Computed values

A (010)-oriented film of K$_2$N$_2$Cl (about 8 Å thick (on the ordered crystal's own axes), with Cs for the outermost K) was studied in optB86b-vdW, where its WF equals 1.6 eV.
Within PBEsol, neutral Va$_\text{Se}$ (site 1 of 2) in tetragonal YScCu$_2$O$_2$Se$_2$ in P4mm, no. 99 (32-atom cell, from the pure elements) is found to have an E$_f$ of 2.1 eV.
Sc3As2S in Immm was studied in r2SCAN, where its formation energy from the elements equals -1.8 eV/atom.
Sc$_\text{Ca}$ in tetragonal CaPdF$_4$ in I4/mcm, no. 140 (1 in 4) was studied in mBEEF (remark: doubtful: it includes the strain energy of another functional's geometry), where its energy of substitution equals 0.1 eV.
monoclinic Nb$_4$Co$_3$Ni$_3$Al$_2$ in Pm, no. 6 was studied in optB88-vdW (remark: doubtful: it includes the strain energy of another functional's geometry), where its formation energy from the elements equals -0.3 eV/atom.
Within r2SCAN+rVV10, neutral Va$_\text{P}$ (site 1 of 3) in monoclinic In$_2$PSb in Pm, no. 6 (24-atom cell, from the pure elements) is found to have an E$_f$ of 2.2 eV.
Within PBEsol, monoclinic Cu$_2$AgNi$_3$O$_6$ in C2/m, no. 12 (remark: doubtful: it relaxed to a cell whose proportions differ from the given one's by over 8%) is found to have a net spin moment of 0.2 μ_B/atom.
Within PBEsol, the (100) surface of Pb2SeTe in Pmmn (17.7 Å film) is found to have an electron affinity of 4.1 eV.
Within PBEsol, rhombohedral Ta$_2$W$_3$ in R-3m, no. 166 is found to have a formation energy from the elements of -0.1 eV/atom.
Within HSE06, Se$_\text{S}$ (site 2 of 3) in orthorhombic Ag$_2$GeSbS$_4$ in Pmn2$_1$, no. 31 (1 in 16) (remark: doubtful: the cells may differ in a second way, such as a distortion that only some of them made, so their differences needn't come from the stated change) is found to have an energy of substitution of -0.4 eV.
triclinic Zn$_4$SnGe$_3$N$_8$ in P1, no. 1 was studied in HSE06, where its theoretical band gap equals 2.6 eV.
Within PBEsol, monoclinic MgSn$_2$O$_3$ in C2/m, no. 12 is found to have a theoretical band gap of 1.6 eV.
Within r2SCAN, the (11-20) facet of trigonal HfTaNb in P3m1, no. 156 (11.7 Å film) is found to have a ⟨d$_{NN}$⟩ of 2.770 Å, a film thickness (nucleus to nucleus) of 9.393 Å and a smallest interatomic separation of 2.698 Å.
Within PBEsol, tetragonal NbW$_2$Si$_6$ in I4/mmm, no. 139 is found to have a compression modulus of 216 GPa.
Within PBEsol, Fe$_\text{Co}$ in orthorhombic CuCoSnS$_4$ in Imma, no. 74 (1 in 4) is found to have a total spin magnetic moment of the cell of 1 μB and a largest local magnetic moment (spin contribution) of 0.770 μB.
The (11-20) facet of rhombohedral RhPt$_3$ in R-3m, no. 166 (6.9 Å film) was studied in vdW-DF-cx (remark: doubtful: it includes the strain energy of another functional's geometry), where its surface energy equals 2.7 J m⁻².